vdW-DF2 predicts that the (10-10) Ca3Ag3As2Sb surface [P-62m, hexagonal] (18.7 Å thick film) (remark: doubtful: it includes the strain energy of another functional's geometry) has an E_surf of 0.80 J m⁻².

HSE06 predicts that an In substitutional on Al (In_{Al}) in Mo3Al2C [P4132, cubic] (substitution level 1/8) has an electronic DOS in a window of about ±0.4 eV centered on the Fermi energy of 0.471 states/eV per atom.

rev-vdW-DF2 predicts that Cd2Zn5Te7 [R3m, rhombohedral] has a computed largest Eg near the Fermi energy of 0.711 eV and a computed occupied-unoccupied gap of 0.711 eV.

SCAN+rVV10 predicts that neutral interstitial B (B_{i}) in Zr2MoB6 [P6/mmm, hexagonal] (27-atom simulation cell, with respect to the elemental phases) (remark: doubtful: it includes the strain energy of another functional's geometry) has a formation energy E_f of 4.20 eV.